First-principles data

compound, symmetry, system, functional, remark, E_surf [J m-2]
AlLa₂Mg (110), "Fm3̄m, No. 225", 5.4 Å film, DFT-PBEsol, -, 0.9
O₅RuW (100), "Pmma, No. 51", 3.8 Å film, DFT-HSE06, doubtful: it includes the strain energy of another functional's geometry, 0.7
MgNi₃ (0001), "P6₃/mmc, No. 194", 6.2 Å film, SevenNet-l3i5 (machine-learned potential), -, 1.5
Cu₄RhZn₅ (110), "P4/mmm, No. 123", 4.2 Å film, rev-vdW-DF2, doubtful: it includes the strain energy of another functional's geometry, 1.3
ORa (110), "Fm3̄m, No. 225", 4.0 Å film, N12-SX, doubtful: it includes the strain energy of another functional's geometry, 0.4
Ag₃Y₄Zn (110), "P4/mmm, No. 123", 7.5 Å film, DFT-PBEsol, -, 1.2
wurtzite AlP (112̄0), -, 11.6 Å film, PET-OMAD-S+D3(BJ) (machine-learned potential), -, 1.2
HgSe (100), "Pmn2₁, No. 31", 9.8 Å film, DFT-r2SCAN, -, 0.0
Co₂Ge₂ScZn (112̄0), "P3̄m1, No. 164", 7.9 Å film, DFT-r2SCAN, -, 1.7
BaClN₃ (010), "P2₁/m, No. 11", 4.4 Å film, DFT-r2SCAN, -, 0.3
HgK₄P₂ (112̄0), "R3̄m, No. 166", 8.4 Å film, DFT-PBEsol, -, 0.3
Mn₃N (112̄0), "P6̄m2, No. 187", 7.7 Å film, DFT-r2SCAN, doubtful, 1.1